When stannite HgCu₂SiTe₄ is calculated with HSE, the ΔHf is -0.24 eV/atom.
We ran PBEsol+SOC on Al₄Pt₂Ti (space group R-3m) and found that its net magnetic moment μ is 0.10 μB/atom.